Calculated properties

DFT-HSE06 gives V$_{Al}$-mediated Be$_{Al}$ diffusion in wurtzite AlN (space group P6$_{3}$mc, #186) (path: the lowest for long-range travel within one plane, charge -4) (remark: the pair may not be bound; a rival form or path lies close; not checked against measurements) a migration volume (positive if pressure raises the barrier) of -0.2 Å³, a slope of the migration barrier with tensile biaxial strain in the (001) plane of -8 meV/%, a slope of the migration barrier with tensile strain under uniaxial stress along [100] (minimum over orientations) of -67 meV/% and a slope of the migration barrier with tensile strain under uniaxial stress along [100] (maximum over orientations) of 39 meV/%.

DFT-r2SCAN gives Sb diffusing interstitially in β-Ga$_{2}$O$_{3}$ (path: the lowest for long-range travel along one line, charge +3) (remark: a rival form or path lies close; not checked against measurements) a migration volume (positive if pressure raises the barrier) of 9.3 Å³, a slope of the migration barrier with tensile biaxial strain in the (001) plane of -280 meV/% and a slope of the migration barrier with tensile strain under uniaxial stress along [100] of -133 meV/%.

DFT-r2SCAN gives Cr migration by the interstitial mechanism in diamond cubic Si (space group Fd-3m) (path: the lowest for long-range travel, charge +1) (remark: this method missed its lab check) a migration volume (positive if pressure raises the barrier) of 6.2 Å³, a slope of the migration barrier with tensile biaxial strain in the (001) plane of -48 meV/%, a slope of the migration barrier with tensile strain under uniaxial stress along [110] (minimum over orientations) of -37 meV/% and a slope of the migration barrier with tensile strain under uniaxial stress along [110] (maximum over orientations) of -7 meV/%.

DFT-PBEsol gives V$_{N}$-mediated S$_{N}$ diffusion in α-GaN (path: the lowest for long-range travel within one plane, charge +2) (remark: the pair may not be bound; a rival form or path lies close; not checked against measurements) a migration volume (positive if pressure raises the barrier) of 2.6 Å³, a slope of the migration barrier with tensile biaxial strain in the (001) plane of -100 meV/%, a slope of the migration barrier with tensile strain under uniaxial stress along [100] (minimum over orientations) of -97 meV/% and a slope of the migration barrier with tensile strain under uniaxial stress along [100] (maximum over orientations) of 63 meV/%.

DFT-r2SCAN predicts that Li diffusing interstitially in zinc-blende InP (path: the lowest for long-range travel, charge +1) (remark: this method missed its lab check) has a migration volume (positive if pressure raises the barrier) of 1.3 Å³, a slope of the migration barrier with tensile biaxial strain in the (001) plane of -5 meV/%, a slope of the migration barrier with tensile strain under uniaxial stress along [110] (minimum over orientations) of -9 meV/% and a slope of the migration barrier with tensile strain under uniaxial stress along [110] (maximum over orientations) of 4 meV/%.

DFT-r2SCAN gives C diffusing interstitially in hcp Ru (space group P6$_{3}$/mmc, #194) (path: the lowest for long-range travel along one line) (remark: a rival form or path lies close; the same calculation in PBEsol missed its lab check) a migration volume (positive if pressure raises the barrier) of 2.1 Å³, a slope of the migration barrier with tensile biaxial strain in the (001) plane of -261 meV/% and a slope of the migration barrier with tensile strain under uniaxial stress along [100] of -96 meV/%.

DFT-r2SCAN predicts that H migration by the interstitial mechanism in Nb (space group Im-3m) (path: the lowest for long-range travel) (remark: an unconfirmed saddle; the same calculation in PBEsol missed its lab check) has a migration volume (positive if pressure raises the barrier) of 0.0 Å³, a slope of the migration barrier with tensile biaxial strain in the (110) plane (minimum over orientations) of -50 meV/%, a slope of the migration barrier with tensile biaxial strain in the (110) plane (maximum over orientations) of 19 meV/%, a slope of the migration barrier with tensile strain under uniaxial stress along [100] (minimum over orientations) of -40 meV/% and a slope of the migration barrier with tensile strain under uniaxial stress along [100] (maximum over orientations) of 20 meV/%.

RPBE gives W migration by the vacancy mechanism in Au (space group Fm-3m) (path: the lowest for long-range travel, on Au's site, paired with a vacancy of Au) (remark: the same calculation in PBEsol missed its lab check) a migration volume (positive if pressure raises the barrier) of 5.4 Å³, a slope of the migration barrier with tensile biaxial strain in the (111) plane (minimum over orientations) of -34 meV/%, a slope of the migration barrier with tensile biaxial strain in the (111) plane (maximum over orientations) of -14 meV/%, a slope of the migration barrier with tensile strain under uniaxial stress along [100] (minimum over orientations) of -66 meV/% and a slope of the migration barrier with tensile strain under uniaxial stress along [100] (maximum over orientations) of 28 meV/%.